Simulation summary

1. one W atom on free-standing monolayer graphene with a pore from four removed atoms (one C and its three nearest neighbours) edged by 6 atoms each bearing one H: HSE06+rVV10 on r²SCAN+rVV10 geometries (remark: not checked against measurements; a trap on the path costs more to leave; leaving the opening costs more) Eb for penetration through the sheet, from the landing site 0.71 eV
2. Sc single atom on pristine 1T-phase TiS2 monolayer, free-standing: HSE06+rVV10 on r²SCAN+rVV10 geometries (remark: not checked against measurements) Eb for penetration through the sheet, from the landing site 2.46 eV
3. single Mn atom on unsupported 1H-phase MoSe2 monolayer with one substitutional O at an upper-face Se site: rev-vdW-DF2 on r²SCAN+rVV10 geometries (remark: not checked against measurements; assumes that the spin changes freely) through-layer migration barrier for an atom landing on the upper face, relative to its landing site 1.52 eV, Ea for penetration of the sheet from below, from the landing site 0.86 eV
4. single Cs atom on unsupported 1H-phase MoS2 monolayer with one Mo atom removed: RPBE on r²SCAN+rVV10 geometries (remark: not checked against measurements) Eb for penetration through the sheet, from the landing site 6.06 eV
5. single Ta atom on S-deficient freestanding monolayer 1T-SnS2, with a closest pair of S atoms removed from the top and bottom surfaces: r²SCAN+rVV10 (remark: not checked against measurements; a trap on the path costs more to leave) Eb for penetration through the sheet, from the landing site 1.03 eV
6. single Au atom on unsupported 1H-phase WS2 monolayer with one substitutional O at an upper-face S site: r²SCAN+rVV10 (remark: not checked against measurements; a trap on the path costs more to leave) through-layer migration barrier for an atom landing on the upper face, relative to its landing site 6.55 eV, Ea for penetration of the sheet from below, from the landing site 6.80 eV
7. lone titanium atom on a free-standing one-layer 1H-MoTe2 membrane with one vacant Te column (two Te atoms missing): HSE06+rVV10 on r²SCAN+rVV10 geometries (remark: not checked against measurements; assumes that the spin changes freely; leaving the opening costs more) Eb for penetration through the sheet, from the landing site 0.94 eV
8. individual Ti atom on substrate-free graphene with an isolated C monovacancy: HSE06+rVV10 on r²SCAN+rVV10 geometries (remark: not checked against measurements; leaving the opening costs more) Eb for penetration through the sheet, from the landing site 3.88 eV
9. Cu adatom on a free-standing 1T-HfSe2 monolayer containing a single top-layer Se vacancy: RPBE on r²SCAN+rVV10 geometries (remark: not checked against measurements) through-layer migration barrier for an atom landing on the upper face, relative to its landing site 1.26 eV, Ea for penetration of the sheet from below, from the landing site 0.55 eV
10. V single atom on pristine 1T-phase HfS2 monolayer, free-standing: r²SCAN+rVV10 (remark: not checked against measurements; the saddle is unconfirmed; an electronic state is unsure; assumes that the spin changes freely) Eb for penetration through the sheet, from the landing site 2.92 eV
11. single V adatom on free-standing monolayer h-BN containing a B monovacancy with its 3 edge atoms substituted by O: HSE06+rVV10 on r²SCAN+rVV10 geometries (remark: not checked against measurements; assumes that the spin changes freely) Eb for penetration through the sheet, from the landing site 1.90 eV
12. Sb single atom + 2 V_S2 (adjacent columns) in free-standing 1H-MoS2 monolayer: rev-vdW-DF2 on r²SCAN+rVV10 geometries (remark: not checked against measurements; leaving the opening costs more) Eb for penetration through the sheet, from the landing site 2.80 eV
13. one Nb atom on free-standing monolayer 1T-HfSe2 with one Se vacancy in the upper face: r²SCAN+rVV10 (remark: not checked against measurements; may not be converged) through-layer migration barrier for an atom landing on the upper face, relative to its landing site 2.06 eV, Ea for penetration of the sheet from below, from the landing site 2.31 eV
14. one Zn atom on suspended single-layer 1H-MoS2 with a pair of neighbouring V_S in the upper face: rev-vdW-DF2 on r²SCAN+rVV10 geometries (remark: not checked against measurements; assumes that the spin changes freely) through-layer migration barrier for an atom landing on the upper face, relative to its landing site 3.52 eV, Ea for penetration of the sheet from below, from the landing site 3.15 eV
15. individual Pt atom on substrate-free graphene with an isolated C monovacancy: rev-vdW-DF2 on r²SCAN+rVV10 geometries (remark: not checked against measurements; leaving the opening costs more) Eb for penetration through the sheet, from the landing site 3.23 eV
16. one Rh atom on free-standing pristine monolayer h-BN, at 2% biaxial tension: rev-vdW-DF2 on r²SCAN+rVV10 geometries (remark: not checked against measurements) Eb for penetration through the sheet, from the landing site 5.53 eV